{"formula": "(0001)-oriented AmCl3 surface", "sg": "P6_3/m, hexagonal", "case": "4.1 Å thick layer", "xc": "GGA-PBEsol", "remark": "doubtful", "DOS within ~0.2 eV of EF [states/eV per atom]": 1.238, "spin polarization around the Fermi energy [%]": 100}
{"formula": "Mg2V3O8", "sg": "C2/m", "case": "(100) surface, 4.9 Å film", "xc": "GGA-PBEsol", "DOS within ~0.2 eV of EF [states/eV per atom]": 0.529, "spin polarization around the Fermi energy [%]": 90.56, "largest on-site spin moment [μ_B]": 0.799}
{"formula": "(010)-oriented AlIn2F6 surface", "sg": "C2/m, monoclinic", "case": "14.5 Å thick layer", "xc": "HSE", "DOS within ~0.2 eV of EF [states/eV per atom]": 0.046}
{"formula": "(100)-oriented Cu4Au3Rh surface", "sg": "C2/m, monoclinic", "case": "8.0 Å thick layer", "xc": "GGA-PBEsol", "remark": "doubtful", "DOS within ~0.2 eV of EF [states/eV per atom]": 0.486}
{"formula": "CoMnS2", "sg": "P-4m2, tetragonal", "case": "2D slab, 3-layer", "xc": "r2SCAN+D3(BJ)", "DOS within ~0.2 eV of EF [states/eV per atom]": 0.574}
{"formula": "A-type Tb2O3", "xc": "TASK", "DOS within ~0.2 eV of EF [states/eV per atom]": 1.898, "spin polarization around the Fermi energy [%]": -100, "largest on-site spin moment [μ_B]": 5.816}
{"formula": "Co5Ir4", "case": "(110)-oriented slab, thickness ≈ 11 Å, indexed as {100} in the underlying cubic cell, Ru substituted for the outermost Co", "xc": "HSE", "DOS within ~0.2 eV of EF [states/eV per atom]": 0.600, "spin polarization around the Fermi energy [%]": 14.80, "largest on-site spin moment [μ_B]": 2.128}
{"formula": "AlB2", "case": "(11-20) film, about 8 Å thick, with Zr for the outermost Al", "xc": "HSE", "DOS within ~0.2 eV of EF [states/eV per atom]": 0.220}
{"formula": "(100)-oriented Nb4Ti surface", "sg": "C2/m, monoclinic", "case": "6.7 Å thick layer", "xc": "DFT-LDA", "DOS within ~0.2 eV of EF [states/eV per atom]": 1.317}
{"formula": "(001)-oriented ZnAg2F5 surface", "sg": "Cmcm, orthorhombic", "case": "10.6 Å thick layer", "xc": "HSE", "DOS within ~0.2 eV of EF [states/eV per atom]": 0.476}
{"formula": "Mn4FeNi5", "sg": "C2/m", "case": "(100) surface, 11.5 Å film", "xc": "r²SCAN", "DOS within ~0.2 eV of EF [states/eV per atom]": 0.488, "spin polarization around the Fermi energy [%]": -42.16, "largest on-site spin moment [μ_B]": 4.151}
{"formula": "ScY4Sb5", "case": "(100)-oriented slab, thickness ≈ 14 Å, indexed as {310} in the underlying cubic cell", "xc": "rev-vdW-DF2", "DOS within ~0.2 eV of EF [states/eV per atom]": 0.174}